First-principles data

polar orthorhombic (Pca21) HfO2 with Y on 6.25% of the cation sites and compensating vacancies on 1.56% of the O sites, in-plane lattice fixed to the polar phase's (001) plane at +1% biaxial strain, most stable orientation of this phase, one Hf30Y2O63 special quasirandom structure / HSE06 on r2SCAN+rVV10 geometries (remark: not checked against measurements) / calculated bandgap (counting any defect levels): 5.0 eV
polar orthorhombic (Pca21) Hf0.5Zr0.5O2 with Gd on 12.5% of the cation sites and compensating vacancies on 3.12% of the O sites, in-plane lattice fixed to the polar phase's (111) plane at 0% biaxial strain, most stable orientation of this phase, one Hf14Zr14Gd4O62 special quasirandom structure / HSE06 on r2SCAN+rVV10 geometries (remark: not checked against measurements; 4f levels left out) / calculated bandgap (counting any defect levels): 5.3 eV